Simulation summary

compound & symmetry & case & theory & result \\
\hline
TaWMo3 & Cm & - & r2SCAN & formation energy -0.08 eV/atom \\
LuCuIn & P31m & calcium-on-lutetium substitution (Ca_Lu), 1 in 9 & r2SCAN & energy of substitution 0.49 eV \\